rutile GeO2 (P42/mnm) doped with F on 2.08% of the O sites (1.5×10²¹ cm⁻³), periodic neutral impurities, r2SCAN lattice of the undoped host, spin-orbit coupling neglected by r2SCAN (remark: not checked against measurements) => Fermi energy measured from the bottom of the conduction band in the dopant-free host with as many added electrons and a uniform neutralizing background 1.288 eV
potassium in place of an tungsten atom in amorphous WSi2, averaged over sites by r2SCAN (remark: not checked against measurements; a learned potential made the glass) => substitution energy relative to bulk K and bulk W 3.93 eV
(CH3)2NNH2/Ru(0001) with 2.5 acac nm⁻² preadsorbed, 1.59 nm² cell, acac: acetylacetonate by optB88-vdW//rev-vdW-DF2 (remark: the same calculation in rev-vdW-DF2 missed its lab check on clean surfaces) => chemisorption or physisorption energy (negative if bound) -1.32 eV
TiAlN2 (I4_1/amd), V_Al–C complex, C (1 N neighbours), off-lattice host N, energy incl. vacancy formation, C delivered from CH4 with H2 released, μ_Al = pure Al by r²SCAN+rVV10 on rescaled r²SCAN geometries (remark: not checked against measurements; a site further from the vacancy may bind it more) => dissolution energy neglecting zero-point vibrations 7.10 eV, solution energy E_sol with r²SCAN ZPE 6.57 eV
bond-breaking step that turns adsorbed SiFI2 into adsorbed SiFI plus iodine adatom on Si/Ti-terminated Ti5Si3(0001) by optB88-vdW//rev-vdW-DF2 (remark: not checked against measurements; the program warned about an electronic state) => energy change of the surface reaction, each species adsorbed on its own -1.42 eV
ordered In0.5Al0.5P (P-4m2), K substituting for In by DD-RSH-CAM => (+/0) charge transition level above the VBM 0.52 eV, (+/0) charge transition level below the CBM 1.85 eV, (0/-) charge transition level above the VBM 0.90 eV, (0/-) charge transition level below the CBM 1.47 eV, (-/2-) charge transition level above the VBM 1.30 eV, (-/2-) charge transition level below the CBM 1.08 eV
NiAl (Pm-3m), vacancy-assisted Ir migration, Ni-site substitutional–vacancy pair, vacancy also on the Ni site by PBEsol on r²SCAN geometries (remark: the same calculation in r2SCAN missed its lab check) => extrinsic diffusion activation energy (fixed vacancy concentration) 3.30 eV
TiSi2 (Cmcm), Mg substituting for Ti by optB86b-vdW on r²SCAN geometries (remark: not checked against measurements) => defect formation energy of dissolved Mg, chemical potentials fixed by bulk Mg and bulk Ti 2.84 eV
Zn-Zr co-doped wurtzite AlN with 16.7% Zn and 16.7% Zr on the cation sites, -1% biaxially strained (0001) film, disorder represented by a single Al32Zn8Zr8N48 SQS, concerted polarization flip through the flat-layered hexagonal structure by r²SCAN+rVV10 => cell volume per cation at the saddle point 20.75 Å3, c/a ratio at the transition state 1.478, computed VBM–CBM gap (at the transition state) 1.22 eV
amorphous InGaZnO4 surface model (OH coverage = 6.9 nm⁻²), band of the antisymmetric C-H stretch of CH3 bonded to Al (4 modes per cell) at the reacting site before the step O-H* + O-AlMe2* → (O)2AlMe* + CH4 (earlier: AlMe3 monomer binds at O-H and loses Me as CH4), supercell cross-section 1.2 nm² by r²SCAN+rVV10 (remark: one small patch, and a learned potential made the glass) => average length of the bonds undergoing the stretching vibration 1.097 Å
amorphous ternary oxide containing indium and zinc in a mole ratio of 1 to 3, O atom (bonded to 1 In and 3 Zn; 2.73 Å from the defect) at two interstitial H from a split H2 (charge 0; as one H on metal and a hydroxyl; the metals nearest to either H are Zn at 1.6 Å, Zn at 1.7 Å, Zn at 2.5 Å, Zn at 2.5 Å and In at 2.7 Å) by r2SCAN (remark: such values missed their lab check; a learned potential made the glass; includes a lasting rearrangement of the glass) => C_Q(¹⁷O) -1.07 MHz, asymmetry parameter of the nuclear quadrupole interaction 0.70
gaseous GeF3(NH2), name: aminotrifluorogermane by binary-encounter-Bethe (BEB) theory on G0W0 levels//ωB97X-D3(BJ) (remark: not checked against measurements) => ionization rate constant K_iz for Maxwellian electrons at T_e = 2 eV 4.2e-17 m³/s, ionization rate constant K_iz for Maxwellian electrons at T_e = 3 eV 5.5e-16 m³/s, ionization rate constant K_iz for Maxwellian electrons at T_e = 5 eV 5.4e-15 m³/s, ionization rate constant K_iz for Maxwellian electrons at T_e = 10 eV 3.9e-14 m³/s